DFT results

Task: estimate the PET-OMat-S (machine-learned potential) result for the Sr-Ca-Mg-Ag compound SrCaMg$_4$Ag$_2$ (Pmm2, no. 25) (remark: doubtful: the cell and its end members may not have kept one structure).
Answer: mixing enthalpy with respect to Pmm2 SrCaAg$_6$ and Pmm2 SrCaMg$_6$ -89.13 meV/atom